Crystal	Symmetry	Case	Theory	Remark	Result
ZrSnO4	#65	under an applied pressure of 4 GPa	DFT-HSE06	-	computed direct band gap 4.086 eV
Nb6IrRh	#200	-	DFT-PBEsol	-	density of electronic states g(E) within roughly 0.4 eV on either side of the Fermi level 0.834 states/eV per atom; modulus of rigidity (Hill average) 100.2 GPa; VRH-averaged elastic modulus E 262.4 GPa; frequency of the highest optical mode at Γ in the computed cell 286.2 cm^-1; ΔE_mix vs. Pm-3n Nb3Rh and Pm-3n Nb3Ir 0.100 meV per atom; ν_VRH 0.309
LuAl2GaN4	#25	-	DFT-r2SCAN	-	wavenumber of the lowest-lying optical phonon at the Brillouin zone centre (negative if imaginary) 116.2 cm^-1; ε∞ (isotropic average) 5.235; long-wavelength index of refraction (isotropic average) 2.288
GeSi4C4Sn	#82	-	DFT-PBEsol	without LO-TO splitting	highest Γ-point phonon frequency 760 cm^-1
TiRhGa	#194	-	DFT-PBEsol	-	basal-plane ρλ 12.23 10⁻¹⁶ Ω m²; ρ × λ parallel to the c axis 7.724 10⁻¹⁶ Ω m²; ν_VRH 0.350; longitudinal wave velocity of the polycrystalline aggregate 5.561 km s⁻¹; polycrystalline shear wave velocity 2.669 km s⁻¹; Debye temperature from elastic constants 368.6 K
B3AlN3As	Cm	-	N12	-	heat of formation -0.5 eV/atom
Ga2Al2P3Sb	#35	-	GFN1-xTB (tight binding)	-	V/N 23 Å³ per atom
Pb6S5Te	#12	-	DFT-HSE06	-	computed band-gap energy 0.9 eV